Computed values

Within DFT (PBEsol), monoclinic P21/c Hf0.5Zr0.5O2 co-doped with Sc (6.25%) and Ta (6.25%) on the cation sublattice (unstressed, disorder represented by a single Hf14Zr14Sc2Ta2O64 quasirandom cell) (remark: not checked against measurements) is found to have an energy relative to the polar Pca21 phase of -57.2 meV per formula unit. gaseous Ga(OSiMe3) (name: (trimethylsiloxo)gallium) was studied in ωB97M-V//ωB97X-D3(BJ) (remark: not checked against measurements), where its adiabatic ionization energy equals 8.82 eV. Within optB88-vdW//rev-vdW-DF2, NHNH on the (10-15) surface of ruthenium (remark: the same calculation in rev-vdW-DF2 missed its lab check) is found to have an adsorption energy (negative if bound) of -3.07 eV and a formation energy (against NH3(g) and H2(g)) of 0.10 eV. Within PBEsol ΔSCF on r2SCAN+rVV10 geometries, a Br atom (in Br2Hf; bonded to Hf, and to Hf of the surface; accepting an H bond from O) of the adsorbed product of the step O-H* + O-HfBr3* → (O)2HfBr2* + HBr (earlier: HfBr4 binds at O-H and loses Br as HBr) on hydroxylated monoclinic HfO2(-111) surface (2.3 terminal OH/nm², 2.3 bridging OH/nm²) (adsorbate coverage of 0.76 per nm²) (remark: not checked against measurements; the product may have lower forms) is found to have a core-level Br 3d5/2 binding-energy shift (relative to Br bonded to Hf in gaseous HfBr4) of -2.40 eV. Within r2SCAN meta-GGA, an O atom (bonded to 1 In, 1 Ga and 2 Zn; 3.78 Å from the defect) at interstitial H (charge +1; as a hydroxyl; nearest metals Zn at 2.4 Å, Zn at 2.5 Å, Zn at 2.7 Å, In at 3.1 Å and Ga at 3.4 Å) in amorphous InGaZnO4 of low density (5.53 g/cm³) (remark: not checked against measurements; a learned potential made the glass; includes a lasting rearrangement of the glass; without the cell's charged background, about 0.2 eV higher per unit of positive charge; with the core hole its sign may differ) is found to have an initial-state O 1s binding-energy shift (relative to its element's mean in the defect-free film) of -0.37 eV and an initial-state O 1s binding-energy shift (relative to the same atom without the defect) of -0.38 eV. An In atom (bonded to 5 O at 2.00 to 2.51 Å) in a-InGaZnO (In:Ga:Zn = 4:1:1) (no defects, quench #3) was studied in LAK on r2SCAN geometries (remark: such values missed their lab check, which had only other elements; a learned potential made the glass), where its quadrupole coupling C_Q of ¹¹⁵In equals -378 MHz. Within rev-vdW-DF2, atomic O on the Si-terminated tetragonal WSi2(112) surface (the most weakly bound atom of an adsorbed layer of 4.8 O atoms/nm² (4 per cell), with the others left on the surface, most stable site) is found to have a vibrational frequency of O in the fixed host (lowest of three modes) of 207 cm⁻¹, a vibrational frequency of O in the fixed host (middle of three modes) of 534 cm⁻¹ and a vibrational frequency of O in the fixed host (highest of three modes) of 584 cm⁻¹. An O interstitial (O_{i}) in baddeleyite (zirconia) (charge 0, on the O site with 3 Zr at 2.05 to 2.16 Å, atom: O with 1 O at 1.48 Å and 3 Zr at 2.20 to 2.39 Å, part of the defect) was studied in HSE06 ΔSCF on r2SCAN geometries (remark: such values missed their lab check), where its core-level O 1s binding-energy shift (relative to the mean over O's sites in the perfect crystal) equals 2.46 eV.